Computed values

When the (110) surface of In2PAs (I-42d) (12.9 Å film) is calculated with PBE, the surface energy is 0.52 J m⁻².